The (11-20) surface of Ga2Al2N3P [R3m] (4.9 Å film) was studied in DFT (PBEsol), where its EA equals 4.11 eV.

Within HSE03, the (100) Cs₂RhF₄Cl₂ surface [I4/mmm, tetragonal] (10.4 Å film) is found to have an EA of 5.62 eV.

Within DFT (PBEsol), the (010) In₃P₂As surface [Cc, monoclinic] (6.3 Å film) is found to have an EA of 4.60 eV.

Within DFT (PBEsol), the (001) RbCuTe₃ surface [C2/c, monoclinic] (3.8 Å film) is found to have an EA of 4.19 eV.

the (001) KNaZnSe₂ surface [C2/c, monoclinic] (5.4 Å film) was studied in hybrid DFT (HSE06), where its EA equals 2.30 eV.

The (0001) surface of Lu2O3 [R-3c] (9.8 Å film) was studied in DFT (r2SCAN), where its EA equals 1.03 eV. Experiment gives Lu2O3 (Ia-3) an electron affinity of 2 eV.

The (010) surface of Sc5GaN6 [C2/m] (9.4 Å film) was studied in HSEsol, where its EA equals 2.11 eV.

A sheet of Hf3Se4Te2 [C2/m] (2 layers) was studied in r²SCAN+D3(BJ), where its EA equals 4.89 eV.